Simulation summary

nitrided SiO<sub>2</sub> film on the Si(110) substrate, Si atom (bonded to 3 O at 1.61 to 1.64 Å and 1 N at 1.74 Å; 4.3 Å into the amorphous SiO2 from the interface) in a stack / HSE06 ΔSCF (remark: atoms' shifts narrowly missed their lab check; one small model of the interface; the frozen core made Si's shifts 12% too large in test molecules; includes this model's interface dipole) / Si 2p chemical shift from the average binding energy in the bulk-like region of the elemental Si: 3.59 eV
silicon (Si), B-S pair (B<sub>Si</sub>–S<sub>Si</sub>), charge +1, atom: Si with 1 S at 2.33 Å and 3 Si at 2.35 to 2.37 Å, 2.3 Å from the defect / r2SCAN ΔSCF (remark: such values missed their lab check; one k-point can split like atoms by about 0.3 eV; the frozen core may make Si's shifts 10 to 20% too large) / Si 2p XPS chemical shift relative to the defect-free host: 1.22 eV / initial-state Si 2p binding-energy shift with respect to the pristine crystal: 1.22 eV / core-hole screening component of the silicon 2p XPS chemical shift vs. the defect-free crystal: 0.00 eV
SiO2 on the polar faces of 4H-SiC, Si atom (bonded to 4 O at 1.56 to 1.76 Å; 0.0 Å from the defect's centre; 4.3 Å into the amorphous SiO2 from the interface at the Si face (0001) of 4H-SiC) at a Si dangling bond (backed by three O) (charge +1; 4.3 Å into the amorphous SiO2 from the interface at the Si face (0001) of 4H-SiC) in a stack / PBEsol ΔSCF on HSE06 geometries (remark: atoms' shifts narrowly missed their lab check; one small model of the interface; the frozen core made Si's shifts 12% too large in test molecules) / Si 2p core-level shift (CLS) referenced to the same atom in the defect-free cell: 2.24 eV / initial-state contribution to the Si 2p core-level shift relative to the same atom without the defect: 2.26 eV / core-hole screening contribution to the Si 2p shift with respect to the same atom in the absence of the defect: -0.02 eV
SiO<sub>2</sub> on Si<sub>0.75</sub>Ge<sub>0.25</sub>(110) pseudomorphic to Si, Si atom (bonded to 3 O at 1.63 to 1.64 Å and 1 Si at 2.55 Å; 1.4 Å from the defect's centre; 4.5 Å into the amorphous SiO2 from the interface) at an O vacancy (charge 0; 5.5 Å into the amorphous SiO2 from the interface) in a stack / PBEsol ΔSCF on HSE06 geometries (remark: atoms' shifts narrowly missed their lab check; one small model of the interface; the frozen core made Si's shifts 12% too large in test molecules) / Si 2p core-level shift (CLS) referenced to the same atom in the defect-free cell: -0.53 eV / initial-state contribution to the Si 2p core-level shift relative to the same atom without the defect: 0.01 eV / core-hole screening contribution to the Si 2p shift with respect to the same atom in the absence of the defect: -0.54 eV